{"compound": "Sn2CSi", "space_group": "P-4m2", "method": "DFT (LDA)", "electronic DOS in a window of about ±0.4 eV centered on the Fermi energy [states/eV per atom]": 0.089}
{"compound": "titanium monosilicide", "space_group": "Cmmm, No. 65", "method": "DFT-PBEsol", "electronic DOS in a window of about ±0.4 eV centered on the Fermi energy [states/eV per atom]": 0.594}
{"compound": "TiNbH4", "space_group": "R-3m, No. 166", "system": "molybdenum-for-titanium substitution (Mo_Ti), 1 of 4 replaced", "method": "DFT-PBEsol", "electronic DOS in a window of about ±0.4 eV centered on the Fermi energy [states/eV per atom]": 0.365}
{"compound": "Ti2CN", "space_group": "R-3m, No. 166", "system": "neutral titanium vacancy (V_Ti) (next to 6 C), 32-atom simulation cell", "method": "DFT-PBEsol", "electronic DOS in a window of about ±0.4 eV centered on the Fermi energy [states/eV per atom]": 0.295}
{"compound": "MgW", "space_group": "Cmmm, No. 65", "system": "silver-for-magnesium substitution (Ag_Mg), -1% (010) epitaxial strain, dopant fraction 1/18", "method": "DFT-PBEsol", "electronic DOS in a window of about ±0.4 eV centered on the Fermi energy [states/eV per atom]": 0.579}
{"compound": "Ti5C2N3", "space_group": "R-3m, No. 166", "method": "PBEsol+U", "electronic DOS in a window of about ±0.4 eV centered on the Fermi energy [states/eV per atom]": 0.311}
{"compound": "La2Al2I", "space_group": "P63/mmc, No. 194", "method": "DFT-PBEsol", "electronic DOS in a window of about ±0.4 eV centered on the Fermi energy [states/eV per atom]": 0.495}
{"compound": "Si3C", "space_group": "P-4m2, No. 115", "system": "phosphorus-for-silicon substitution (P_Si) (next to 2 C), 1 of 24 replaced", "method": "DFT-r2SCAN", "electronic DOS in a window of about ±0.4 eV centered on the Fermi energy [states/eV per atom]": 0.090}
{"compound": "Ti3TlC", "space_group": "Pm-3m, No. 221", "method": "DFT-PBEsol", "electronic DOS in a window of about ±0.4 eV centered on the Fermi energy [states/eV per atom]": 0.769}
{"compound": "Mg2Cd2SeTe3", "space_group": "Pmmm, No. 47", "system": "neutral selenium vacancy (V_Se), 32-atom simulation cell", "method": "DFT-PBEsol", "electronic DOS in a window of about ±0.4 eV centered on the Fermi energy [states/eV per atom]": 0.123}
{"compound": "strontium digallide", "space_group": "P6/mmm, No. 191", "method": "DFT-PBE", "electronic DOS in a window of about ±0.4 eV centered on the Fermi energy [states/eV per atom]": 0.456}
{"compound": "TaMoS3Te", "space_group": "P3m1", "system": "neutral Te vacancy, 24-atom cell", "method": "PBE+D3(BJ)", "remark": "doubtful", "electronic DOS in a window of about ±0.4 eV centered on the Fermi energy [states/eV per atom]": 0.479}
{"compound": "Si2CGe", "space_group": "P3m1, No. 156", "method": "DFT (LDA)", "electronic DOS in a window of about ±0.4 eV centered on the Fermi energy [states/eV per atom]": 0.182}
{"compound": "PtNi3Si4", "space_group": "P4mm, No. 99", "system": "cobalt-for-nickel substitution (Co_Ni) (site 2 of 3), x_Co = 16.7%", "method": "SCAN", "electronic DOS in a window of about ±0.4 eV centered on the Fermi energy [states/eV per atom]": 0.205}
{"compound": "SrHfSe6", "system": "free-standing 2D crystal", "method": "DFT-PBE", "remark": "doubtful", "electronic DOS in a window of about ±0.4 eV centered on the Fermi energy [states/eV per atom]": 0.376}
{"compound": "TaSi4C5", "space_group": "P3m1, No. 156", "method": "DFT-PBE", "electronic DOS in a window of about ±0.4 eV centered on the Fermi energy [states/eV per atom]": 0.219}
{"compound": "1T-palladium ditelluride", "method": "SCAN", "electronic DOS in a window of about ±0.4 eV centered on the Fermi energy [states/eV per atom]": 0.462}
{"compound": "ThGa2", "space_group": "P6/mmm, No. 191", "system": "yttrium-for-thorium substitution (Y_Th), 1 of 8 replaced", "method": "r²SCAN+SOC", "remark": "doubtful", "electronic DOS in a window of about ±0.4 eV centered on the Fermi energy [states/eV per atom]": 0.253}
{"compound": "WGeSi", "space_group": "I4mm, No. 107", "method": "DFT-PBE", "electronic DOS in a window of about ±0.4 eV centered on the Fermi energy [states/eV per atom]": 0.196}
{"compound": "Si3CGe2", "space_group": "Imm2, No. 44", "system": "gallium-for-silicon substitution (Ga_Si) (next to 2 C), ε_biaxial = +1.6%, strain plane (001) in the ordered-cell basis, Ga doping level 16.7%", "method": "DFT (LDA)", "electronic DOS in a window of about ±0.4 eV centered on the Fermi energy [states/eV per atom]": 0.198}
{"compound": "Sr4InBi", "space_group": "P4mm", "method": "PBE+SOC", "remark": "doubtful", "electronic DOS in a window of about ±0.4 eV centered on the Fermi energy [states/eV per atom]": 0.684}
{"compound": "ZrWS3Se", "space_group": "P3m1, No. 156", "method": "rev-vdW-DF2", "remark": "doubtful: the average over energy may be far from the value at the Fermi level itself, and can even change the other way", "electronic DOS in a window of about ±0.4 eV centered on the Fermi energy [states/eV per atom]": 0.255}
{"compound": "LaPd2Sb2", "space_group": "P4/nmm, No. 129", "method": "DFT-r2SCAN", "electronic DOS in a window of about ±0.4 eV centered on the Fermi energy [states/eV per atom]": 0.372}
{"compound": "WMoN2", "space_group": "Pmm2", "system": "S substituting for N (next to 4 Mo and 2 W), 25% S", "method": "DFT-r2SCAN", "electronic DOS in a window of about ±0.4 eV centered on the Fermi energy [states/eV per atom]": 0.527}